Computed values

formula & case & functional & remark & IR intensity per cell with the field normal to the surface [km/mol] \\
\hline
amorphous SiO$_{2}$ with 4.1 OH/nm² & band of the umbrella of CH3 bonded to Si (3 modes per cell) at the reacting site after the step O-H* + SiMe3(OEt) → O-SiMe3* + EtOH, simulation cell of 1.5 nm² & rev-vdW-DF2 & not checked against measurements; one small patch, and a learned potential made the glass; the product may have lower forms & 23 \\